Task: estimate the r²SCAN result for Te substituting for C at the (111) coherent twin boundary in C [Fd-3m] (in the q = 0 charge state).
Answer: Bader charge of Te at the site nearest the fault plane 1.75 e, distance between tellurium and its closest atom, for Te on the site nearest the fault plane 1.91 angstrom, net atomic charge of Te from Bader analysis, far from the fault 1.80 e, distance between Te and its closest neighboring atom, far from the fault 1.92 angstrom and defect relaxation volume away from the fault, in the bulk-like region 18.9 Å^3

Q: What does r2SCAN (VASP) give for tellurium replacing gold at the intrinsic stacking fault on the (111) plane in Au [Fm-3m]?
A: The Bader charge of Te at the site nearest the fault plane is 0.4 e, the minimum Te–Au separation for the site nearest the fault plane is 2.979 angstrom, the off-site shift Δr(Te) at the site closest to the fault is 0.05 angstrom, the net atomic charge of Te from Bader analysis, far from the fault is 0.4 e, the shortest nearest-neighbour distance d(Te–Au) at a site remote from the fault is 2.972 angstrom and the off-center displacement of Te far from the fault is 0.00 angstrom.

Task: estimate the r2SCAN (VASP) result for Te_Ge at the (111) extrinsic stacking fault in Ge [Fd-3m] (in the q = 0 charge state).
Answer: Bader charge of Te at the site nearest the fault plane -0.2 e, minimum Te–Ge separation for the site nearest the fault plane 2.677 angstrom, off-site shift Δr(Te) at the site closest to the fault 0.20 angstrom, net atomic charge of Te from Bader analysis, far from the fault -0.2 e, shortest nearest-neighbour distance d(Te–Ge) at a site remote from the fault 2.749 angstrom and off-center displacement of Te far from the fault 0.01 angstrom

Q: What does r2SCAN on r2SCAN+rVV10 geometries give for a Te atom (bonded to 2 C) of gaseous diethyltellurium (TeEt2) (gas phase, single molecule)?
A: The ground-state partial charge on Te from Bader analysis is 0.33 e and the final-state partial charge on Te from Bader analysis, including the charge of the core hole is 0.47 e.

Q: What does r²SCAN give for cleavage through a sheet of Te on Al sites in the (111) plane of Al [Fm-3m] (3.63 Te per nm² or 1 per 4 primitive cells of the plane, neutral cell, cut between atomic planes 2.30 Å apart, with Te in the crystal before cleaving) (remark: the guests' form in the crystal is probably only metastable)?
A: The Te Bader charge is -1.74 e, the closest Te-Al contact is 2.82 angstrom and the sheet-normal dilatation is 0.23 angstrom.

Q: What does r2SCAN (VASP) give for tellurium replacing antimony at the intrinsic stacking fault on the (111) plane in InSb [F-43m] (in the q = +1 charge state)?
A: The Bader charge of Te at the site nearest the fault plane is -0.6 e, the minimum Te–In separation for the site nearest the fault plane is 2.961 angstrom, the off-site shift Δr(Te) at the site closest to the fault is 0.00 angstrom, the net atomic charge of Te from Bader analysis, far from the fault is -0.6 e, the shortest nearest-neighbour distance d(Te–In) at a site remote from the fault is 2.959 angstrom and the off-center displacement of Te far from the fault is 0.00 angstrom.

Q: What does r²SCAN give for Te on O's site at the inversion domain boundary of the type IDB* on (10-10) in ZnO [P63mc] (charge 0)?
A: The Bader charge of Te at the site nearest the fault plane is -0.68 e, the distance between tellurium and its closest atom, for Te on the site nearest the fault plane is 2.46 angstrom, the net atomic charge of Te from Bader analysis, far from the fault is -0.65 e, the distance between Te and its closest neighboring atom, far from the fault is 2.468 angstrom and the defect relaxation volume away from the fault, in the bulk-like region is 21.0 Å^3.

Q: What does r2SCAN (VASP) give for Te on Sb's site at the antiphase boundary on (110) in GaSb [F-43m] (charge +1)?
A: The Bader charge of Te at the site nearest the fault plane is -0.4 e, the minimum Te–Ga separation for the site nearest the fault plane is 2.779 angstrom, the off-site shift Δr(Te) at the site closest to the fault is 0.03 angstrom, the net atomic charge of Te from Bader analysis, far from the fault is -0.5 e, the shortest nearest-neighbour distance d(Te–Ga) at a site remote from the fault is 2.761 angstrom and the off-center displacement of Te far from the fault is 0.00 angstrom.